We ran r2SCAN meta-GGA on MoSb₂O₈ (P2₁) and found that its V/N is 11.9 A^3/atom.

When CsGaSe2-mC16 (C2/c) is calculated with r2SCAN+rVV10, the E_form is -1.16 eV/atom.

When CsLi₂TlTiO₄ (Ima2) is calculated with r2SCAN+rVV10, the shear elastic modulus is 24 GPa and the Young's modulus is 60 GPa.

When LiInSeS (P3̄m1) is calculated with r2SCAN+rVV10, the V/N is 24.3 A^3/atom.

When a ZrNi₂Si₂(112) slab (I4/mmm) (ISPIN = 1) is calculated with r2SCAN meta-GGA, the specific surface energy is 2.11 J/m2.

When the (111) surface of Tl2Si2Se5 (Cmcm) is calculated with r2SCAN meta-GGA, the specific surface energy is 0.13 J/m2.

We ran r2SCAN+rVV10 on the (132) surface of MgCd2Se3 (Imm2) and found that its specific surface energy is 0.53 J/m2.

We ran r2SCAN meta-GGA on N on the O site in Ba₂AlPaO₆ (Fm3̄m) and found that its room-temperature linewidth of the acceptor emission band is 0.62 eV and its Huang-Rhys factor of the defect is 16.3.

We ran RPBE on the (010) surface of Nd2NiSn (Cmcm) (remark: relaxed again to a volume 10% larger than its try's) and found that its ΔE_N (RPBE) is -0.82 eV.

We ran r2SCAN+rVV10 on half-Heusler TaFeSb (F4̄3m) and found that its V/N is 17.1 A^3/atom.

We ran HSEsol on AgAl₃₁Sn₁₆Te₁₆ (P2) and found that its E_form is -0.15 eV/atom.

When Sc₂Te₃ (R3̄m) is calculated with r2SCAN+D4, the E_form is -1.39 eV/atom.